First-principles data

Q: What does r2SCAN+rVV10 give for the band of the symmetric C-H stretch of CH3 bonded to Si (2 modes per cell) at the reacting site after the step O-H* + SiMe3(OMe) → O-SiMe2(OMe)* + CH4 on OH-terminated α-cristobalite SiO2(101) with 4.9 single Si-OH groups per nm² (cell area 1.6 nm²) (remark: such values missed their lab check in r2SCAN+rVV10; the product may have lower forms)?
A: The intensity-weighted band center in the harmonic approximation is 3017 1/cm, the anharmonic wavenumber ν̃_anh (Morse approximation) is 2891 1/cm and the harmonic frequency with H replaced by D is 2168 1/cm.

Task: estimate the PBEsol at r2SCAN's lattice result for the Si_{C}–Mg_{Si} complex in 4H-SiC (4H polytype, charge -1, C3v symmetry, local vibrational mode: the 3rd highest of 4, 2-fold degenerate, in a phonon gap) (remark: its lab check passed, but had no case like this).
Answer: harmonic frequency 664 1/cm

Q: What does r2SCAN meta-GGA give for Ge on Zr's site next to Si on Zr's site in monoclinic ZrO2 (space group P21/c) (charge 0, C1 symmetry, local vibrational mode: the 2nd highest of 2, mainly a stretch of O-Si) (remark: its lab check passed, but had no case like this)?
A: The harmonic frequency is 875 1/cm, the wavenumber ν̃ in the harmonic approximation (Si-30 replacing Si-28 on the defect's Si site) is 867 1/cm and the harmonic vibrational frequency with ¹⁸O substituted for ¹⁶O at an O site 1.65 Å from the defect Si atom is 850 1/cm.

Q: What does r2SCAN+rVV10 give for the band of the scissor of CH2 bonded to C and N (mixed with the antisymmetric deformation of CH3 bonded to C; the lower in wavenumber of 2 such; one mode per cell) at the reacting site before the step N-Hf(NH2)(NEtMe)2* + NH3 → N-Hf(NH2)2(NEtMe)* + HNEtMe (earlier: Hf(NEtMe)4 binds at N-H and loses NEtMe as HNEtMe, then NH3 replaces the grafted group's NEtMe with NH2, releasing HNEtMe) on β-Si3N4(0001) functionalized with NH2 at 6.0/nm² and NH at 6.0/nm² (cell area 1.5 nm²) (remark: such values missed their lab check in r2SCAN+rVV10)?
A: The harmonic vibrational frequency is 1463 1/cm.

Q: What does r2SCAN meta-GGA give for the Nb_{Mo}–N_{S} complex in 2H-MoS2 (space group No. 194) (2H polytype, at the measured lattice, charge -1, Cs symmetry, local vibrational mode: the 2nd highest of 4)?
A: The harmonic frequency is 576 1/cm and the localised-mode wavenumber in the harmonic approximation for ¹⁵N rather than ¹⁴N on the defect's N site is 558 1/cm.

Q: What does DFT (PBEsol) give for the band of the Si-N stretch of NH2 bonded to Si (3 modes per cell) at the reacting site before the step N-H* + SiMe3(NMe2) → N-SiMe3* + HNMe2 on Si(100)-(2×1), with one NH2 and one H on each dimer, and every NH2 on the same side of the row (1.2 nm² cell)?
A: The intensity-weighted band center in the harmonic approximation is 797 1/cm.

Q: What does DFT (PBEsol) give for the band of the torsion of OH bonded to Ga (mixed with the skeletal bend at Mo bonded to Cl and three O; the 3rd highest in wavenumber of 3 such; one mode per cell) at the reacting site after the step O-H* + MoO2Cl2 → O-MoO2Cl* + HCl on GaAs(110) with 1 ML OH atop surface Ga and 1 ML H atop surface As (one per site) (cell area 1.4 nm²) (remark: the product may have lower forms; less sure, as it couples to atoms that were held)?
A: The harmonic vibrational frequency is 380 1/cm.

Task: estimate the DFT (PBEsol) result for the band of the antisymmetric Ge-H stretch of GeH3 bonded to Ge (2 modes per cell) at the reacting site after the step GeH4(g) → GeH3* + H* (at the two atoms of one dimer (bare Ge and bare Ge)) on clean Ge(001)-(2×1) surface (cell area 2.6 nm²) (remark: the product may have lower forms).
Answer: intensity-weighted band center in the harmonic approximation 2084 1/cm

Q: What does PBEsol at r2SCAN's lattice give for the Si_{Zn}–Li_{Zn} complex in ZnO (charge +1, Cs symmetry, local vibrational mode: the highest of 8 found about its light atoms, mainly a stretch of O-Si) (remark: its lab check passed, but had no case like this; further local modes may be missing)?
A: The harmonic frequency is 845 1/cm.

Q: What does rev-vdW-DF2 give for the band of the symmetric Si-C stretch of CH3 bonded to Si (one mode per cell) at the reacting site after the step SiMe3(NMe2) → SiMe3* + NMe2* on uncovered (111) face of rhodium (cell area 1.0 nm²) (remark: such values missed their lab check in r2SCAN+rVV10; the product may have lower forms)?
A: The harmonic vibrational frequency is 590 1/cm.

Task: estimate the rev-vdW-DF2 result for the band of the bend of OH bonded to Ga and In (the higher in wavenumber of 2 such; one mode per cell) at the reacting site before the step O-H* + Si2Cl6 → O-Si(SiCl3)Cl2* + HCl (SiCl3 = trichlorosilyl) on OH-terminated amorphous InGaZnO4 (6.9 OH nm⁻²) (cell area 1.2 nm²) (remark: such values missed their lab check in r2SCAN+rVV10; one small patch, and a learned potential made the glass).
Answer: harmonic vibrational frequency 918 1/cm

Task: estimate the rev-vdW-DF2 result for the band of the skeletal bend at CH bonded to two C and Ru (the lower in wavenumber of 2 such; 2 modes per cell) at the reacting site after the step RuCp2 → Ru(C5H5)* + C5H5* on uncovered (110) face of tungsten (cell area 1.1 nm²) (remark: such values missed their lab check in r2SCAN+rVV10; the product may have lower forms).
Answer: intensity-weighted band center in the harmonic approximation 566 1/cm

Q: What does r2SCAN meta-GGA give for the H_{i}–C_{As} complex in cubic BAs (space group No. 216) (charge -1, C3v symmetry, local vibrational mode: the highest of 7 found about its light atoms, mainly a stretch of B-H) (remark: further local modes may be missing; rough, as the stretch pulls hard on its neighbours)?
A: The harmonic frequency is 2165 1/cm, the ω_harm (64-site cell, 1 k-point) is 2138 1/cm, the ω_harm (defect H → D) is 1604 1/cm and the harmonic frequency with ¹⁰B replacing one ¹¹B atom 1.21 Å from the defect's H is 2174 1/cm.

Task: estimate the DFT (PBEsol) result for the band of the Ir-H stretch of IrH bonded to 9 Ir (2 modes per cell) at the reacting site after the step H2 → H* + H* (H2 dissociates at a bond to H) on bare Ir(111) (1.0 nm² cell) (remark: such values missed their lab check in r2SCAN+rVV10; the product may have lower forms).
Answer: intensity-weighted band center in the harmonic approximation 2176 1/cm

Q: What does PBEsol at r2SCAN's lattice give for the Si_{Y}–Hf_{Y} complex in cubic Y2O3 (charge 0, C1 symmetry, local vibrational mode: the highest of 3) (remark: its lab check passed, but had no case like this)?
A: The harmonic frequency is 723 1/cm.

Q: What does rev-vdW-DF2 give for the band of the Si-O stretch of O bonded to Si and three Ti (mixed with the symmetric Ti-O stretch of O bonded to Si and three Ti; one mode per cell) at the reacting site after the step O-H* + SiMe3(NMe2) → O-SiMe3* + HNMe2 on TiN(111), with a full layer of O in the places of the next N, and H on one O in three (0.9 nm² cell) (remark: such values missed their lab check in r2SCAN+rVV10; an idealized termination; the product may have lower forms)?
A: The harmonic vibrational frequency is 706 1/cm.

Task: estimate the PBEsol at r2SCAN's lattice result for Sc on Hf's site next to Si on Hf's site in monoclinic HfO2 (space group P21/c) (charge -2, C1 symmetry, local vibrational mode: the 2nd highest of 2, mainly a stretch of O-Si) (remark: its lab check passed, but had no case like this; may lie within the host's longitudinal optical band).
Answer: harmonic frequency 793 1/cm

Q: What does r2SCAN+rVV10 give for the band of the symmetric Ru-C stretch of CH bonded to two C and Ru (one mode per cell) at the reacting site after the step RuCp2 → Ru(C5H5)* + C5H5* on bare Al(111) (1.1 nm² cell) (remark: such values missed their lab check in r2SCAN+rVV10; the product may have lower forms)?
A: The harmonic vibrational frequency is 315 1/cm and the harmonic frequency with H replaced by D is 305 1/cm.

Task: estimate the DFT (PBEsol) result for the band of the antisymmetric Si-C stretch of CH3 bonded to Si (mixed with the Al-O stretch of OH bonded to two Al; rock of CH3 bonded to Si; 2 modes per cell) at the reacting site after the step O-H* + SiMe3(NMe2) → O-SiMe3* + HNMe2 on (0001)-oriented α-Al2O3 with a hydroxylated surface (15.3 bridging OH sites/nm²) (cell area 1.4 nm²) (remark: such values missed their lab check in r2SCAN+rVV10; the product may have lower forms).
Answer: intensity-weighted band center in the harmonic approximation 645 1/cm

Task: estimate the HSE06 at r2SCAN's lattice result for the O_{i}–Zr_{La} complex in A-La2O3 (charge +1, at a 6-fold site of O, C1 symmetry, local vibrational mode: the only one found about its light atoms, mainly a stretch of O-O) (remark: its lab check passed, but had no case like this).
Answer: harmonic frequency 1008 1/cm

Q: What does r2SCAN meta-GGA give for the P_{Ge}–Al_{Ge} complex in α-quartz GeO2 (charge 0, C1 symmetry, local vibrational mode: the 6th highest of 12, in a phonon gap) (remark: its lab check passed, but had no case like this)?
A: The harmonic frequency is 658 1/cm.

Task: estimate the DFT (PBEsol) result for the H_{i}–Nb_{W} complex in 2H-WSe2 (space group No. 194) (2H polytype, at the measured lattice, charge 0, C2v symmetry, local vibrational mode: the highest of 4).
Answer: harmonic frequency 1399 1/cm

Task: estimate the r2SCAN meta-GGA result for Na_{Ga} in GaN (charge -2, C3v symmetry, local vibrational mode: the 2nd highest of 7, mostly of atoms other than the defect's Na) (remark: may lie within the host's longitudinal optical band).
Answer: harmonic frequency 771 1/cm

Task: estimate the PBEsol at r2SCAN's lattice result for the N_{O}–Ca_{Ga} complex in monoclinic Ga2O3 (charge +3, at a 6-fold site of Ga and a 3-fold site of O, C1 symmetry, local vibrational mode: the 2nd highest of 2, an asymmetric O-N-O stretch) (remark: its lab check passed, but had no case like this).
Answer: harmonic frequency 948 1/cm